Task: estimate the harmonic transition-state theory on rev-vdW-DF2 result for the reaction Mo((CH3)3CN)2Cl2* → Mo((CH3)3CN)2Cl* + Cl* on Mo(110) precovered with 2.3 (CH3)3CN per nm² (surface cell area 1.75 nm²) (remark: this method missed its lab check on clean surfaces' barriers; the saddle has no imaginary mode on a rigid slab; may be too fast, as any rise to the separated fragments isn't counted).
Answer: base-10 logarithm of the reaction probability per incident gas molecule at 300 °C, if not blocked by the layer 0.0